Computed values

At the DFT-PBEsol level, intermetallic ScRuPtSn [No. 119] shows an elastic modulus C<sub>13</sub> of 138.5 GPa, an elastic modulus C<sub>33</sub> of 268.8 GPa, an elastic modulus C<sub>44</sub> of 89.24 GPa, an isotropically averaged Drude plasma energy of 4.885 eV, a basal-plane Drude plasma energy ħω_p of 2.312 eV and a Drude plasma energy ħω_p along the c axis of 7.803 eV.

According to HISS, TaNbAs<sub>2</sub>O<sub>10</sub> [No. 38] has a bulk modulus K of 119 GPa.

At the SOGGA level, HfCoP [P-62m] shows an enthalpy of formation of -1.19 eV atom⁻¹.

At the DFT-PBEsol level, the francium scandium sulfide FrScS<sub>2</sub> [No. 194] shows a hole eff. mass (directional harmonic avg.) of 0.490 m_e, a Hill shear modulus of 30.46 GPa, an E<sub>Hill</sub> of 76.22 GPa, an elastic modulus C<sub>11</sub> of 88.62 GPa and an elastic modulus C<sub>12</sub> of 30.60 GPa.

According to DFT-HSE06, intermetallic CaPdAl<sub>6</sub> [No. 123] (biaxial ε<sub>∥</sub> = -2.4%, (001) plane) (remark: doubtful) has an energy difference ΔE with respect to the unstrained lattice of 6.651 meV per atom.

According to DFT-PBEsol, TiHgSe2 [R3m] has a density of states N(E) averaged over approximately E<sub>F</sub> ± 0.2 eV of 0.276 states/eV per atom, a ⟨v<sub>F</sub>⟩ of 3.914 10⁵ m/s, an elastic modulus C<sub>11</sub> of 81.77 GPa, an elastic modulus C<sub>12</sub> of 25.70 GPa, an elastic modulus C<sub>13</sub> of 11.95 GPa and an elastic modulus C<sub>33</sub> of 32.11 GPa.

At the GFN1-xTB (tight binding) level, GeSn<sub>2</sub> [No. 156] (remark: without LO-TO splitting) shows a highest optical phonon frequency at Γ of 232 1/cm.

At the rVV10 level, ordered In<sub>0.5</sub>Al<sub>0.5</sub>S [No. 8] shows an enthalpy of formation of -0.96 eV atom⁻¹.

According to DFT-r2SCAN, the yttrium manganese ruthenium silicide Y<sub>2</sub>MnRu<sub>3</sub>Si<sub>4</sub> [No. 21] has a Ru–neighbour distance averaged over the 4 closest atoms of 2.368 Å.

According to BEEF-vdW, AgCdAsS<sub>4</sub> [No. 82] has a hole eff. mass (directional harmonic avg.) of 1.486 m_e.

At the DFT-HSE06 level, the copper platinum antimonide CuPtSb [No. 216] shows an atomic volume of 18.9 Å3/atom.

According to DFT-PBEsol, intermetallic TaVMoIr [No. 216] has a lowest optical phonon frequency at Γ (imaginary shown as negative) of 137.3 1/cm, an electron-phonon coupling constant λ of 0.748 and an electronic MFP λ<sub>e</sub> (T = 300 K) of 2.329 nm.

According to DFT (LDA), SnVS<sub>3</sub>Se [No. 156] has a magnetic moment per atom of 0.17 μB per atom.

At the PET-OMAD-S+D3(BJ) (machine-learned potential) level, ordered Ba<sub>0.75</sub>Sr<sub>0.25</sub>C<sub>2</sub> [No. 5] ([100], [010] shear strain component = +5.4%) (remark: without LO-TO splitting) shows a highest optical phonon frequency at Γ of 1873 1/cm.

According to M05-2X, GaBPSb [I212121] has a computed smallest valence-to-conduction band gap at the same k-point of 2.754 eV.

At the HISS level, intermetallic TaRuRhCu [No. 47] shows a density of states N(E) averaged over approximately E<sub>F</sub> ± 0.2 eV of 0.492 states/eV per atom and a ⟨v<sub>F</sub>⟩ of 4.588 10⁵ m/s.

According to DFT-PBEsol, Zn4AlGa3P4O4 [P1] has a conduction-band effective mass of 0.16 m_e.

According to DFT-PBEsol, intermetallic MgLaCu<sub>2</sub> [No. 225] (biaxial ε<sub>∥</sub> = +1.2%, (111) plane) has an atomic volume of 19.8 Å3/atom.

At the DFT-r2SCAN level, intermetallic CoPt<sub>3</sub> [No. 221] (biaxial ε<sub>∥</sub> = -1.5%, (001) plane) (remark: without LO-TO splitting) shows a highest optical phonon frequency at Γ of 208 1/cm.

At the rVV10 level, SBr [No. 41] (6 GPa) (remark: without LO-TO splitting) shows a highest optical phonon frequency at Γ of 517 1/cm.

At the MACE-MPA-0 (machine-learned potential) level, Ba3TiS4O [R3m] shows an elastic modulus C<sub>44</sub> of 10.09 GPa, a Poisson's ratio (Voigt–Reuss–Hill average) of 0.382, a polycrystalline longitudinal elastic wave velocity v<sub>l</sub> of 4.035 km/s, a v<sub>t</sub> (polycrystal) of 1.761 km/s and a Debye temperature Θ<sub>D</sub> from the average sound velocity of 190.3 K.

According to rVV10, the indium zirconium bromide In<sub>2</sub>ZrBr<sub>6</sub> [No. 164] has a conduction-band effective mass of 0.82 m_e.

According to BLYP, InScAl2Sb4 [I-4] (remark: doubtful: it includes the strain energy of another functional's geometry) has an enthalpy of formation of -0.37 eV atom⁻¹.

At the AFQMC level, In<sub>2</sub>SeCl<sub>4</sub> [No. 139] shows a cohesive energy of the solid of 2.573 eV atom⁻¹.